DFT results

With HSE06-D3(BJ)//r2SCAN+rVV10, we obtain for the reaction O-H* + HfCl4 → O-HfCl3* + HCl at a full inhibitor layer of 1,2-ethanedithiol (bound by ethanedithiol + OH* → C2H5S2* + H2O; 3.3 per nm²), less one molecule per cell, on amorphous HfO2 with 6.7 OH per nm² (1.19 nm² cell) (remark: not checked against measurements; one patch of a glass that a learned potential made) a ΔE_rxn (separated reactants → separated products) of -0.82 eV.